Simulation summary

Formula & Space group & Theory & Calculated minimum vertical band gap [eV] \\
\hline
ZnHg$_4$SeTe$_4$ & I$\bar{4}$m2 & r2SCANh & 0.272 \\